Calculated properties

With DFT (PBEsol), we obtain for Ba8ZnHg3O12 [P1] a V/N of 18.4 Å³/atom.
With HSEsol, we obtain for orthorhombic Ca<sub>6</sub>CuPd<sub>2</sub>Au<sub>3</sub> [#65] a V/N of 22.5 Å³/atom.